near-interface trivalent silicon (two Si back bonds, one O back bond), HfO2 on Si(001), 0.6 Å into the Si from interface 2, the lower (001) face of Si against HfO2, total charge 0, reaction: Si-H + HF → Si-F + H2 by r²SCAN + transition-state theory with a kT/h prefactor (remark: one path at one site in one model; not checked against measurements) → log10 k_f (k_f in s⁻¹, ZPE-corrected) at 125 °C -0.3, log10 k_f (k_f in s⁻¹, ZPE-corrected) at 400 °C 5.4, zero-point-corrected log10 of the reverse reaction rate in s⁻¹ at 125 °C -17.2, zero-point-corrected log10 of the reverse reaction rate in s⁻¹ at 400 °C -4.7
Ga DB backed by three As atoms near the GaAs(110)/HfO2 interface, 1.0 Å into the GaAs from interface 1, the upper (110) face of GaAs against HfO2, total charge +1, reaction: Ga-H + H in a bond of the channel → bare Ga + H2 by r²SCAN + transition-state theory with a kT/h prefactor (remark: one path at one site in one model; the bonds that change differ from those named; not checked against measurements) → log10 k_f (k_f in s⁻¹, ZPE-corrected) at 125 °C 7.9, log10 k_f (k_f in s⁻¹, ZPE-corrected) at 400 °C 10.2, zero-point-corrected log10 of the reverse reaction rate in s⁻¹ at 125 °C 5.2, zero-point-corrected log10 of the reverse reaction rate in s⁻¹ at 400 °C 8.6
OSi2≡Si• centre near the SiO2 interface on Si(001) (model 3), 0.7 Å into the Si from interface 2, total charge -1, reaction: Si-H → H in one of that atom's back bonds by r²SCAN + transition-state theory with a kT/h prefactor (remark: one path at one site in one model; a carrier stays in the bands, so the reacting atoms have another charge; the same calculation in HSE06 missed its lab check) → log10 k_f (k_f in s⁻¹, ZPE-corrected) at 125 °C -10.1, log10 k_f (k_f in s⁻¹, ZPE-corrected) at 400 °C -0.5
O vacancy near the interface of SiO2 on the polar faces of GaN, 1.1 Å into the amorphous SiO2 from interface 2, the N face, (000-1), of GaN against SiO2, total charge 0, reaction: Si-Si + a free H atom → Si• + H-Si, or a bridge of H by r²SCAN + transition-state theory with a kT/h prefactor (remark: one path at one site in one model; not checked against measurements) → log10 k_f (k_f in s⁻¹, ZPE-corrected) at 125 °C 5.3, log10 k_f (k_f in s⁻¹, ZPE-corrected) at 400 °C 8.6, zero-point-corrected log10 of the reverse reaction rate in s⁻¹ at 125 °C -6.8, zero-point-corrected log10 of the reverse reaction rate in s⁻¹ at 400 °C 1.5
regular Si-O bond in the near-interface region of SiO2 on the (001) surface of Si0.5Ge0.5 strained to Si, 0.6 Å into the Si0.5Ge0.5 from interface 1, total charge 0, reaction: Si-O + HF → Si-F + H-O by r²SCAN + transition-state theory with a kT/h prefactor (remark: one path at one site in one model; not checked against measurements) → log10 k_f (k_f in s⁻¹, ZPE-corrected) at 125 °C 0.6, log10 k_f (k_f in s⁻¹, ZPE-corrected) at 400 °C 5.8, zero-point-corrected log10 of the reverse reaction rate in s⁻¹ at 125 °C 8.3, zero-point-corrected log10 of the reverse reaction rate in s⁻¹ at 400 °C 10.4
Ga DB backed by three N atoms near the GaN(0001)/HfO2 interface, 0.7 Å into the GaN from interface 1, the Ga face, (0001), of GaN against HfO2, total charge 0, reaction: Ga-H + H2O → Ga-OH + H2 by RPBE + transition-state theory with a kT/h prefactor (remark: one path at one site in one model; not checked against measurements) → log10 k_f (k_f in s⁻¹, ZPE-corrected) at 125 °C 0.2, log10 k_f (k_f in s⁻¹, ZPE-corrected) at 400 °C 5.6, zero-point-corrected log10 of the reverse reaction rate in s⁻¹ at 125 °C -0.8, zero-point-corrected log10 of the reverse reaction rate in s⁻¹ at 400 °C 5.1
an In dangling bond (backed by two P and one O) near the interface of Al2O3 on In-terminated InP(001), 0.4 Å into the InP from interface 2, the lower cation-terminated (001) face of InP against Al2O3, total charge +1, reaction: In-H + H on an anion → bare In + H2 by HSE06 + transition-state theory with a kT/h prefactor (remark: one path at one site in one model; not checked against measurements) → log10 k_f (k_f in s⁻¹, ZPE-corrected) at 125 °C 4.2, log10 k_f (k_f in s⁻¹, ZPE-corrected) at 400 °C 8.0
regular Si–O bond, near-interface, SiO2 on 4H-SiC polar faces, 1.7 Å into the amorphous SiO2 from interface 1, the Si face, (0001), of 4H-SiC against SiO2, total charge 0, reaction: among the atoms of Si-O + HF, a step that breaks F-H and forms Si-F and O-H by HISS + transition-state theory with a kT/h prefactor (remark: one path at one site in one model; a more direct path may be much lower; not checked against measurements) → log10 k_f (k_f in s⁻¹, ZPE-corrected) at 125 °C -1.5, log10 k_f (k_f in s⁻¹, ZPE-corrected) at 400 °C 4.6
O dangling bond backed by one Si near the interface of SiO2 on Si0.75Ge0.25(110) with the in-plane lattice constant of Si, 5.7 Å into the amorphous SiO2 from interface 1, total charge 0, reaction: O-H → bare O + H on a nearby anion by RPBE + transition-state theory with a kT/h prefactor (remark: one path at one site in one model; not checked against measurements) → log10 k_f (k_f in s⁻¹, ZPE-corrected) at 125 °C -15.8, log10 k_f (k_f in s⁻¹, ZPE-corrected) at 400 °C -3.8
regular Hf–O bond near the a-HfO2/a-SiO2 interface (model 2), 0.9 Å into the amorphous HfO2 from interface 1, total charge 0, reaction: among the atoms of Hf-O + H2, a step that breaks Hf-O and H-H and forms Hf-O, Hf-H, Hf-O and O-H by HSE06 + transition-state theory with a kT/h prefactor (remark: one path at one site in one model; a more direct path may be much lower; may include a change elsewhere in the stack; not checked against measurements) → log10 k_f (k_f in s⁻¹, ZPE-corrected) at 125 °C 5.8, log10 k_f (k_f in s⁻¹, ZPE-corrected) at 400 °C 8.9
unsaturated bond on a Si atom bonded to three other Si atoms, close to the interface of Al2O3 on Si(001), 0.5 Å into the Si from interface 2, the lower (001) face of Si against Al2O3, total charge 0, reaction: Si-H + H2O → Si-OH + H2 by r²SCAN + transition-state theory with a kT/h prefactor (remark: one path at one site in one model; the reactants have a lower arrangement; not checked against measurements) → log10 k_f (k_f in s⁻¹, ZPE-corrected) at 125 °C -7.3, log10 k_f (k_f in s⁻¹, ZPE-corrected) at 400 °C 1.2
near-interface trivalent silicon (two Si back bonds, one O back bond), HfSiO4 on Si(001), 0.7 Å into the Si from interface 1, the upper (001) face of Si against HfSiO4, total charge 0, reaction: Si-H + HF → Si-F + H2 by r²SCAN+rVV10 + transition-state theory with a kT/h prefactor (remark: one path at one site in one model; not checked against measurements) → log10 k_f (k_f in s⁻¹, ZPE-corrected) at 125 °C 8.6, log10 k_f (k_f in s⁻¹, ZPE-corrected) at 400 °C 10.6, zero-point-corrected log10 of the reverse reaction rate in s⁻¹ at 125 °C -5.3, zero-point-corrected log10 of the reverse reaction rate in s⁻¹ at 400 °C 2.4
V_O near the a-La2O3/a-SiO2 interface, 1.2 Å into the amorphous SiO2 from interface 1, total charge +1, reaction: Si-H-Si → Si-Si + H on a nearby anion by r²SCAN + transition-state theory with a kT/h prefactor (remark: one path at one site in one model; an end point may not be fully relaxed; not checked against measurements) → log10 k_f (k_f in s⁻¹, ZPE-corrected) at 125 °C -11.4, log10 k_f (k_f in s⁻¹, ZPE-corrected) at 400 °C -1.3
a Ga dangling bond (backed by two As and one O) near the interface of Al2O3 on cation-terminated In0.5Ga0.5As(001), 0.5 Å into the In0.5Ga0.5As from interface 1, the upper cation-terminated (001) face of In0.5Ga0.5As against Al2O3, total charge 0, reaction: among the atoms of Ga• + NH3, a step that breaks N-H and forms Ga-H and Al-O by HSE06 + transition-state theory with a kT/h prefactor (remark: one path at one site in one model; a more direct path may be much lower; an end point may not be fully relaxed; not checked against measurements) → log10 k_f (k_f in s⁻¹, ZPE-corrected) at 125 °C -7.0, log10 k_f (k_f in s⁻¹, ZPE-corrected) at 400 °C 1.3